Crystal	Symmetry	System	Functional	Remark	ΔH<sub>f</sub> [eV per atom]
triclinic BiSbS<sub>4</sub>	P1	P1 ordered phase, 50% dissimilar pairs	r2SCAN+D3(BJ)	-	-0.37
Al2Ti2O7	C2/m	-	SCAN+rVV10	-	-3.28
monoclinic Hf<sub>2</sub>MoSi<sub>2</sub>	C2/m	-	SOGGA	doubtful: it includes the strain energy of another functional's geometry	-0.75
hexagonal YScCTe	P6<sub>3</sub>mc	-	OFR2	-	-1.04
MgCdZn4Te6	P3m1	-	DFT-PBEsol	-	-0.45
CaLi4P2	Cmmm	-	MS2	doubtful: it includes the strain energy of another functional's geometry	-0.66
orthorhombic Sn<sub>5</sub>Ge<sub>2</sub>Si<sub>3</sub>	Imm2	-	DFT-r2SCAN	-	0.13
tetragonal Ag<sub>2</sub>Cu<sub>5</sub>	I4/mmm	I4/mmm before relaxation	vdW-DF-C09	doubtful: it includes the strain energy of another functional's geometry	0.06
hexagonal GdZn<sub>5</sub>	P6/mmm	-	DFT-PBEsol	-	-0.31
Ag2CdSnSe3Te	Ama2	-	DFT-r2SCAN	-	-0.32
Ti2AlC MAX phase	P63/mmc	-	OFR2	-	-0.81
PbSrBiSbO6	F-43m	-	DFT-PBEsol	-	-1.65